B-Ta2O5, Ti atom occupying a Ta lattice site / hybrid DFT (HSE06) (remark: this method missed its lab check) / highest stable charge state 1 e / lowest stable charge state -2 e
wurtzite ZnO(0001) capacitor with N-terminated WN(0001) electrodes under short-circuit boundary conditions, 8-cation-layer film, WN electrodes (NiAs structure) strained to the film's lattice, monodomain, sharp interfaces / r2SCAN+rVV10 (remark: not checked against measurements; an electrode reconstructed; a band edge is near the Fermi level in r2SCAN+rVV10, so carriers may spill into the film) / polarisation perpendicular to the film for its central atomic structure at E = 0, relative to the h-BN-like layered phase 85.8 μC cm⁻² / mid-film electric displacement 86.6 μC cm⁻²
clean Ta(110) surface, Cl atom (in BCl2; bonded to B, and to 3 Ta of the surface) of the adsorbed product of the step BCl3 → BCl2* + Cl*, 0.81 nm⁻² coverage / PBEsol ΔSCF on r2SCAN+rVV10 geometries (remark: not checked against measurements; the product may have lower forms) / Cl 2p3/2 BE shift (after adding the work function of the surface without adsorbates, reference: Cl attached to B in BCl3 vapor) -1.77 eV
amorphous HfO2/amorphous SiO2 heterostructure, O atom (bonded to 1 Si at 1.61 Å and 1 Hf at 2.02 Å with an angle of 149°; 3.3 Å from the defect's centre; 0.2 Å into the amorphous SiO2 from the interface) at interstitial O (charge 0; 0.3 Å into the amorphous HfO2 from the interface) in a stack / r2SCAN ΔSCF on HSE06 geometries (remark: atoms' shifts narrowly missed their lab check; one small model of the interface; a lower structure may be missing; includes this model's interface dipole) / O 1s CLS vs. mean BE inside defect-free a-HfO2 0.31 eV
In2O3 (cubic, Ia-3) with 6.25% Se occupancy of the In sublattice (1.9×10²¹ cm⁻³), charge-neutral periodic doping, site bonded to 6 oxygen atoms, cell fixed to the undoped r2SCAN lattice, dopant site symmetry 1, no spin-orbit interaction / LAK on r2SCAN geometries (remark: the same calculation in HSE06 missed its lab check; another form is close in energy, and other methods may prefer it) / calculated electron-induced band gap change in the pristine host (jellium model, equal carrier density) -0.014 eV / optical gap widening in a charged cell of the undoped host with as many extra electrons and a uniform positive background 1.671 eV / optical effective mass of the undoped host with the same number of electrons added in a jellium background 0.462 mₑ / unscreened Drude plasma energy with the dopants replaced by jellium at the same free-electron density 2.39 eV
gaseous Mo(OMe)4, name: tetramethoxomolybdenum / binary-encounter-Bethe (BEB) theory on G0W0 levels//ωB97X-D3(BJ) (remark: not checked against measurements; a ground state's spin is unsure) / total electron-impact ionization cross section at 50 eV 24.0 Å² / total electron-impact ionization cross section at 70 eV 25.8 Å² / total electron-impact ionization cross section at 100 eV 25.5 Å² / total electron-impact ionization cross section at 200 eV 20.9 Å² / total electron-impact ionization cross section at 500 eV 12.5 Å² / total electron-impact ionization cross section at 1000 eV 7.68 Å²
amorphous In-Ga oxide (In:Ga = 1:2), O atom (neighbours Ga at 1.83 Å (which has 4 O), Ga at 1.85 Å (4 O), In at 2.09 Å (6 O); 3.5 Å from the defect) at an O vacancy (charge +2; the missing O was bonded to 1 In and 2 Ga; nearest metals In at 2.4 Å, Ga at 2.5 Å, Ga at 2.6 Å, Ga at 2.8 Å and Ga at 3.2 Å), 1 eV broadening, energy scale calibrated to ZnO's measured peak / LAK with a full core hole on r2SCAN geometries (remark: such values missed their lab check; a learned potential made the glass; includes a lasting rearrangement of the glass) / onset energy of the oxygen K-edge NEXAFS spectrum at the 0.25 Mb level 532.72 eV / E_centroid (O K-edge XAS, 528–548 eV) 538.87 eV / position of the 1st of 3 absorption peaks at the O K edge 535.1 eV / O K-edge photoabsorption peak location (no. 2 of 3) 538.8 eV / position of the 3rd of 3 oxygen K-edge X-ray absorption peaks 544.7 eV
reaction Rh(CH2CHCHCH2)(Cp)* + O* → Rh(CH2CHCHCH)(Cp)* + OH* on Rh(111) precovered with 10.2 O per nm², simulation cell of 1.57 nm² in the surface plane / rev-vdW-DF2 (remark: this method missed its lab check on clean surfaces' barriers; an adsorbate's ring lies on the surface, and has nearly left its metal; only an estimate, as no saddle converged) / barrier height from the separately adsorbed reactants 1.59 eV
reaction Mo((CH3)3CN)2(N(CH3)2)2* → Mo((CH3)3CN)2(CH3NCH2)(N(CH3)2)* + H* on Mo(110) precovered with 24.0 B per nm², simulation cell of 1.75 nm² in the surface plane / harmonic transition-state theory on r2SCAN+rVV10//rev-vdW-DF2 (remark: the same calculation in rev-vdW-DF2 missed its lab check on clean surfaces' barriers; the search may have missed a lower arrangement of the layer) / log10 of the forward rate constant in s⁻¹ at 200 °C 5.8 / log10 of the forward rate constant in s⁻¹ at 300 °C 7.2 / log10 of the forward rate constant in s⁻¹ at 400 °C 8.2
clean W(110) surface, surface W atom (bonded to 10 W, and to Cl and In of the adsorbate; 0.1 Å above the adsorbate-free surface's top heavy atom) beside reacted InCl3 (split into In (on W) and 3 × Cl (on W)), 0.88 nm⁻² coverage / r2SCAN+rVV10 (remark: other products may be lower) / shortest W–W bond 2.68 Å / maximum W–W bond length 3.21 Å / surface–adsorbate W–Cl bond length 2.50 Å / surface–adsorbate W–In bond length 3.21 Å
TaSi2 in P6222, beryllium impurity atoms dissolved, rich limits from the elemental reference phases or the onset of spontaneous vacancy formation, neglecting secondary compound phases / RPBE on r2SCAN geometries (remark: the same calculation in r2SCAN missed its lab check) / Q (V_Si mechanism, equilibrium, Ta-rich, from the most stable site) 2.09 eV / equilibrium Ea for Si-vacancy-assisted diffusion from the ground-state site, Si-rich 2.76 eV
w-AlN, Pt atom occupying an Al lattice site, charge 0, spin 3/2, about C3v symmetry, nucleus: Al with 4 N at 1.88 to 1.89 Å, 3.14 Å from the atom with the most spin, mean of 3 alike / r2SCAN on HSE06 geometries (remark: the isotropic part lacks core polarization) / a_iso(²⁷Al) -0.05 MHz / ²⁷Al anisotropic hyperfine constant b (A∥ = a + 2b) 0.47 MHz